DFT results

Task: estimate the HSE06 band edges on the r²SCAN+rVV10 line-up result for a shorted capacitor of wurtzite Al0.75Sc0.25N (0001) between Mo(110) electrodes (8 cation planes thick, ordered alloy with zigzag chains of the rarer cation, bcc Mo strained to fit the film, abrupt single-domain model) (remark: this method missed its lab check; the electrode is strained by up to 6.3%).
Answer: electron Schottky barrier height with polarization pointing away from the interface 1.78 eV, electron SBH at the interface on the head side of the polarization vector 2.58 eV, p-type Schottky barrier with polarisation pointing away from the interface 3.35 eV and p-type SBH (polarization into the interface) 2.54 eV

Q: What does transition-state theory on r²SCAN+rVV10 give for the reaction O-H* + O-Hf(OMe)3* → (O)2Hf(OMe)2* + MeOH (later ligand exchange; following O-H* + Hf(OMe)4 → O-Hf(OMe)3* + MeOH; the grafted Hf is bonded to two O of the surface) on hydroxylated monoclinic HfO2(-111), with 2.3 terminal OH and 2.3 bridging OH per nm² (1.31 nm² cell) (remark: this method missed its lab check on barriers; the products lie above the transition state)?
A: The base-10 logarithm of the barrier-crossing rate constant in s⁻¹ at 100 °C is -11.7, the base-10 logarithm of the barrier-crossing rate constant in s⁻¹ at 200 °C is -6.7, the base-10 logarithm of the barrier-crossing rate constant in s⁻¹ at 300 °C is -3.5 and the base-10 logarithm of the barrier-crossing rate constant in s⁻¹ at 400 °C is -1.2.

Task: estimate the PBE0-D3(BJ) result for gaseous NbF5(C2H4).
Answer: magnitude of the dipole moment 2.26 D, energy of the highest occupied molecular orbital -9.35 eV, theoretical HOMO-LUMO separation 6.33 eV, zero point energy 170.4 kJ/mol, standard molar entropy at 298 K 426 J/(mol K) and harmonic wavenumber of the strongest infrared band 698 1/cm

Task: estimate the RPBE//rev-vdW-DF2 result for the reaction SiHOCH(CH2N(CH3)2)(CH3)* → SiOCH(CH2N(CH3)2)(CH3)* + H* on Cu(111) (remark: a lower path, on which other bonds change too, may exist).
Answer: activation energy from the adsorbed reactant 0.46 eV